DFT results

ZrHfTiGeO8 (Pm, no. 6) / r2SCAN0 (remark: doubtful: it includes the strain energy of another functional's geometry) / mixing enthalpy with respect to Pm ZrTi2GeO8 and Pm ZrHf2GeO8: 6.694 meV atom⁻¹